rev-vdW-DF2 run on WF6(gas) + 2 NH3(gas) → W(solid) + N2(gas) + 6 HF(gas) (remark: this method missed its lab check, putting depositions too far uphill) finished: electronic reaction energy = 4.44 eV, reaction free energy with each gas at 1 bar (200 °C) = 1.53 eV, reaction free energy with each gas at 1 bar (300 °C) = 0.98 eV, reaction free energy with each gas at 1 bar (400 °C) = 0.42 eV